Simulation summary

Crystal, System, Functional, Remark, Filled Kohn-Sham defect level relative to the conduction band minimum (charge -1) [eV]
V_O+H complex in a-InSiO with In:Si = 14:1, mean over sites, HSE06 (relaxed in HSE06), "a learned potential made the glass; not checked against measurements; leaves out levels buried in the valence band, so may be too shallow; some of its traps are shallow in r2SCAN, and may ionise in a larger cell", -0.62